Calculated properties

Task: estimate the r2SCAN meta-GGA result for HoSeF [Pnma].
Answer: bulk over shear modulus 2.64, longitudinal sound speed 4.24 km/s, transverse sound speed 2.13 km/s, mean sound speed 2.39 km/s, Debye temperature 257 K and minimum lattice thermal conductivity 0.62 W/(m K)

Task: estimate the r2SCAN meta-GGA result for Ag2As3Se6 [No. 12].
Answer: field gradient Vzz (Ag) 1.22 ×10²¹ V/m² and field gradient's asymmetry (Ag) 0.86

Q: What does r2SCAN meta-GGA give for NdCo2Ge2 [No. 139] (remark: With all its spins parallel, the crystal lies 32 meV per spin above this order in r2SCAN, which is far less than in the model. So its spins don't follow the model, and none of these values can be relied on)?
A: The mean spins with what they induce (Co) is 0.97 μB.

Task: estimate the r²SCAN+rVV10 result for Fr2AgCmCl6 [Fm-3m].
Answer: band centre from the valence band top (filled shells, Cl 3p) -2.51 eV

Task: estimate the r²SCAN+rVV10 result for ScCl5 [P2/m].
Answer: electron mass (along b) 0.77 m_e, electron mass (along a) 1.1 m_e and electron mass (normal to the ab plane) 28 m_e

Q: What does r2SCAN meta-GGA give for In5Sn [No. 155]?
A: The states at Fermi level with spin-orbit coupling is 0.47 per eV per atom.

Task: estimate the r²SCAN+rVV10 shifted to the HSE06 gap result for CsRbPbCl4 [No. 107].
Answer: refractive index at long wavelengths 1.77, electronic permittivity 3.14, refractive index at 589 nm 1.83, birefringence at long wavelengths 0.039, birefringence at 589 nm 0.068 and Abbe number 15

Q: What does r²SCAN+rVV10 give for Y4SiPTe2 [P2/m]?
A: The states at the Fermi level per eV per atom of its element (Y 4d) is 0.45, the states at the Fermi level per eV per atom of its element (Si 3p) is 0.091, the states at the Fermi level per eV per atom of its element (P 3p) is 0.046, the states at the Fermi level per eV per atom of its element (Te 5s) is 0.002 and the states at the Fermi level per eV per atom of its element (Te 5p) is 0.067.

Task: estimate the r2SCAN meta-GGA result for TiTa2Mo [No. 123].
Answer: states at the Fermi level 1.12 per eV per atom

Q: What does r²SCAN+rVV10 give for LiHgVO4 [No. 113]?
A: The nearest neighbours (V–O) is 1.69 Å, the nearest neighbours (Li–O) is 1.97 Å and the nearest neighbours (Hg–O) is 2.00 Å.

Task: estimate the r²SCAN+rVV10 result for Zr6BI12 [No. 148].
Answer: bulk over shear modulus 1.25, longitudinal sound speed 2.85 km/s, transverse sound speed 1.78 km/s, mean sound speed 1.96 km/s, Debye temperature 182 K and minimum lattice thermal conductivity 0.35 W/(m K)

Task: estimate the r2SCAN meta-GGA result for Y2Pd4Ga3Ge [No. 115].
Answer: electrons per atom (filled shells, Ga 4p) 2.2, band centre from the Fermi level (filled shells, Ga 4p) -3.04 eV, electrons per atom (filled shells, Ge 4s) 1.3, band centre from the Fermi level (filled shells, Ge 4s) -9.12 eV, electrons per atom (filled shells, Ge 4p) 2.9 and band centre from the Fermi level (filled shells, Ge 4p) -3.53 eV

Task: estimate the r2SCAN meta-GGA result for KNa3Cu2As2 [Pm].
Answer: energy of formation -0.44 eV per atom

Q: What does r2SCAN meta-GGA give for Hf3Ni3Bi4 [No. 220]?
A: The volume is 19.9 Å³ per atom.

Q: What does HSE06 hybrid DFT give for NaY3Te4 [No. 65]?
A: The calculated band gap is 0.00 eV.

Q: What does r2SCAN meta-GGA give for Sr2In3Ge [No. 25]?
A: The interband ε2 (0.5 eV) is 19, the interband ε2 (0.75 eV) is 12, the interband ε2 (1 eV) is 12, the interband ε2 (1.25 eV) is 9.1, the interband ε2 (1.5 eV) is 11 and the interband ε2 (2 eV) is 23.

Task: estimate the r²SCAN+U result for Tl2AgNpBr8 [No. 10].
Answer: net moment 0.26 μB per atom

Task: estimate the r²SCAN+rVV10 result for Hg2SiSe4 [I-4].
Answer: electron density of states mass 0.15 m_e, effective density of conduction states at 300 K 1.4e+18 per cm³, distance to the next conduction band 1.05 eV, hole mass 0.88 m_e, hole density of states mass 1.9 m_e and effective density of valence states at 300 K 6.6e+19 per cm³

Task: estimate the r2SCAN meta-GGA result for TiPd4 [I4/m].
Answer: states at the Fermi level 1.00 per eV per atom

Q: What does HSE06 hybrid DFT give for Cu2MnGaS4 [No. 121]?
A: The calculated gap of one spin is 2.92 eV.

Task: estimate the r2SCAN meta-GGA result for KLaF4 [No. 62].
Answer: nearest neighbours (La–F) 2.34 Å and nearest neighbours (K–F) 2.61 Å

Task: estimate the r²SCAN+rVV10 result for KScTeSe [No. 160].
Answer: mean Bader basin volume (K) 21.4 Å³, mean Bader basin volume (Sc) 11.5 Å³, mean Bader basin volume (Te) 44.1 Å³ and mean Bader basin volume (Se) 37.7 Å³

Q: What does r2SCAN meta-GGA give for Ca2YZn4Si4 [No. 71]?
A: The shear modulus is 57.0 GPa, the Young's modulus is 137 GPa, the Poisson ratio is 0.21, the density is 4.31 g/cm³, the hydrostatic bulk modulus is 76.5 GPa and the universal anisotropy index is 0.13.

Task: estimate the r2SCAN meta-GGA result for BaMg5Al2 [No. 71].
Answer: states at the Fermi level 0.39 per eV per atom

Q: What does r²SCAN+rVV10 give for LaPdSb2 [No. 129]?
A: The electrons per atom (filled shells, Sb 5s) is 1.6, the band centre from the Fermi level (filled shells, Sb 5s) is -9.36 eV, the electrons per atom (filled shells, Sb 5p) is 3.4 and the band centre from the Fermi level (filled shells, Sb 5p) is -2.74 eV.

Task: estimate the r2SCAN meta-GGA result for La2AgZn2 [No. 127].
Answer: states at the Fermi level 0.81 per eV per atom

Q: What does r2SCAN meta-GGA give for Ba6Pd3Ag [No. 11]?
A: The energy of formation is -0.41 eV per atom.

Task: estimate the r2SCAN meta-GGA result for BaZn2Ga [No. 166].
Answer: mean Bader basin volume (Ba) 30.9 Å³, mean Bader basin volume (Zn) 21.6 Å³ and mean Bader basin volume (Ga) 24.3 Å³

Task: estimate the r2SCAN meta-GGA result for Na4IrSbO6 [No. 5].
Answer: hole mass (along b) 7.1 m_e, hole mass (at 4° from [10−1]) 7.4 m_e and hole mass (at 2° from [101]) 11 m_e

Task: estimate the r2SCAN meta-GGA result for V3Mo3B4 [No. 38].
Answer: unscreened plasma energy of free electrons 3.97 eV, least unscreened plasma energy over polarisations 3.43 eV, sunlight absorbed by an opaque piece 41 %, daylight through a 10 nm film 19 %, width of hyperbolic range 0.00 eV and mean interband ε2 from 800 to 2500 nm 45

Task: estimate the r²SCAN+rVV10 result for P [No. 12].
Answer: energy of formation 0.17 eV per atom
Experiment gives P (red) a formation enthalpy of -17.57 kJ/mol, or -0.1821 eV/atom (298 K, relative to white phosphorus).

Q: What does HSE06 hybrid DFT give for SrMn2(P2O7)2 [P-1]?
A: The calculated least direct gap is 3.18 eV.